DFT (r2SCAN) gives Y2Sc2O [P4/mmm] a real permittivity ε′ at 633 nm of -0.88 and an ε″(633 nm) of 11.
DFT (r2SCAN) gives Mg3Rh3Ga2B [P-62m] a real permittivity ε′ at 633 nm of 2.0 and an ε″(633 nm) of 20.
DFT (r2SCAN) predicts that HfRh3 [Pm-3m] has a real permittivity ε′ at 633 nm of -14 and an ε″(633 nm) of 19.
DFT (r2SCAN) predicts that Ag2AuZn [P4/mmm] has a real permittivity ε′ at 633 nm of -15 and an ε″(633 nm) of 6.2.
DFT (r2SCAN) predicts that Rh3Zn2Ga [Cmmm] has a real permittivity ε′ at 633 nm of 0.76 and an ε″(633 nm) of 14.
DFT (r2SCAN) predicts that Sc8Ru2Au [Imm2] has a real permittivity ε′ at 633 nm of 4.2 and an ε″(633 nm) of 21.
DFT (r2SCAN) gives La4CoSnSb [Cmcm] a real permittivity ε′ at 633 nm of 5.9 and an ε″(633 nm) of 15.
DFT (r2SCAN) gives SrIrIn2Ga2 [Pmma] a real permittivity ε′ at 633 nm of 10 and an ε″(633 nm) of 31.
DFT (r2SCAN) predicts that Zn2Ga6Al3 [R-3m] has a real permittivity ε′ at 633 nm of -57 and an ε″(633 nm) of 24.
DFT (r2SCAN) predicts that Y2Zn2Ga [Cmmm] has a real permittivity ε′ at 633 nm of -0.36 and an ε″(633 nm) of 13.
DFT (r2SCAN) gives Ca3AuO [Pm-3m] a real permittivity ε′ at 633 nm of -2.1 and an ε″(633 nm) of 1.2.
DFT (r2SCAN) gives Ta3W2Ru [P4/mmm] a real permittivity ε′ at 633 nm of 1.2 and an ε″(633 nm) of 30.
DFT (r2SCAN) predicts that CaYPdAu [F-43m] has a real permittivity ε′ at 633 nm of -6.7 and an ε″(633 nm) of 9.5.
r2SCAN+rVV10 gives Cs2Zn3GeAs4 [C222] a real permittivity ε′ at 633 nm of 12 and an ε″(633 nm) of 2.0.
DFT (r2SCAN) gives LaNiIr2Al4 [R-3m] a real permittivity ε′ at 633 nm of -3.6 and an ε″(633 nm) of 16.
r2SCAN+rVV10 gives Sr3Rh [Cmcm] a real permittivity ε′ at 633 nm of -4.3 and an ε″(633 nm) of 12.
DFT (r2SCAN) predicts that Y2Hf3Zn2 [R3m] has a real permittivity ε′ at 633 nm of 1.2 and an ε″(633 nm) of 23.
DFT (r2SCAN) gives Dy2B4C [Immm] a real permittivity ε′ at 633 nm of -2.0 and an ε″(633 nm) of 12.
DFT (r2SCAN) predicts that Sr2Pt4SnSb3 [P-4m2] has a real permittivity ε′ at 633 nm of -4.0 and an ε″(633 nm) of 14.
DFT (r2SCAN) predicts that YAu2Al [P63/mmc] has a real permittivity ε′ at 633 nm of -0.77 and an ε″(633 nm) of 11.
DFT (r2SCAN) gives Pt5B2 [C2/c] a real permittivity ε′ at 633 nm of -4.6 and an ε″(633 nm) of 19.
DFT (r2SCAN) gives La2Mg4RuIr [Amm2] a real permittivity ε′ at 633 nm of -0.22 and an ε″(633 nm) of 17.
DFT (r2SCAN) predicts that La2Pt4GaAs3 [P-4m2] has a real permittivity ε′ at 633 nm of 2.3 and an ε″(633 nm) of 17.
DFT (r2SCAN) gives ErCu4Cd [F-43m] a real permittivity ε′ at 633 nm of -13 and an ε″(633 nm) of 30.